compound	symmetry	system	theory	remark	result
ordered Ba0.5Ca0.5IrGe3	Amm2	at a pressure of 9 GPa	r2SCAN	-	near-Fermi-level density of states (DOS, window half-width ≈ 0.2 eV) 0.337 states/eV per atom
L12 Pt3In	Pm-3m	+1.6% biaxial strain in (111), no Poisson relaxation	HISS	-	near-Fermi-level density of states (DOS, window half-width ≈ 0.2 eV) 0.553 states/eV per atom; average electron speed at the Fermi level 5.162 10⁵ m/s; strain-induced change in total energy 12.46 meV atom⁻¹; mean in-plane normal stress in the tension-positive convention 7.456 GPa
InGa4P3As2	R3m	+1% uniaxial strain along [11-20]	r2SCAN	-	min. optical phonon freq. at Γ (imag. as negative) 44.98 cm⁻¹
rubidium aluminum gallium oxide Rb3AlGa2O6	C2/m	-	PBEsol	-	static dielectric constant κ 13
intermetallic NbCu3	P4/mmm	-	PET-OMAD-S (machine-learned potential)	-	bulk elastic modulus 150 GPa
intermetallic Mg2CdSc6In3	C2/m	-	PET-OMat-S (machine-learned potential)	doubtful: the cell and its end members may not have kept one structure	mixing enthalpy with respect to P4/mmm MgSc2In and P4/mmm CdSc2In 5.221 meV atom⁻¹
Ba2Sr2ZnAu	P-4m2	-	HSE06	-	theoretical bandgap energy 0.0 eV
HfMoVN3	Imm2	-	PET-OMat-S (machine-learned potential)	without LO-TO splitting	highest Γ-point phonon frequency 632 cm⁻¹